DFT results

When the (010) surface of InGaSb2 in Pmc21 (7.7 Å film) is calculated with DFT-LDA, the calculated minimum vertical band gap is 0.592 eV. As measured, bulk Ga0.5In0.5Sb (alloy, F-43m) has a band gap of 0.43 eV. When a neutral Ti interstitial in LaTi2Ir2 in I4/mmm (25-atom cell) is calculated with GGA-PBEsol, the density of electronic states g(E) within roughly 0.4 eV on either side of the Fermi level is 0.816 states/eV per atom. When Rb2NaMnF6 in I4/mmm, #139 is calculated with HISS, the calculated bandgap energy is 4.9 eV. When CaO3 in Aea2 is calculated with GGA-PBEsol, the frequency of the lowest Γ-point optical mode (negative values denote imaginary frequencies) is 88.64 cm⁻¹, the relative permittivity εr (electronic contribution, averaged over directions) is 3.279 and the static refractive index n(0) averaged over directions is 1.811. When a vacancy-ordered double perovskite cesium hexabromohafnate(111) slab in Fm-3m, #225 (d_slab = 6.2 Å) is calculated with HSE12s, the electron affinity χ is 2.5 eV. We ran GGA-PBEsol on a neutral Ar interstitial (Ar_i) in LiRhSe2 in P-3m1, #164 (36-atom supercell) (remark: doubtful) and found that its index of refraction at 589 nm is 3.539 and its optical constant k at λ = 193 nm is 1.683. We ran HSE on Ge at the Ga position (Ge_Ga) (site 1 of 3) in Y2AuZn3Ga4 in C222, #21 (1/12 substitution) and found that its substitution energy E_sub is 0.4 eV. We ran vdW-DF3-opt1 on a SrPd2GaSn(100) slab in P4/nmm, #129 (d_slab = 9.2 Å) and found that its density of electronic states g(E) within roughly 0.2 eV on either side of the Fermi level is 0.632 states/eV per atom.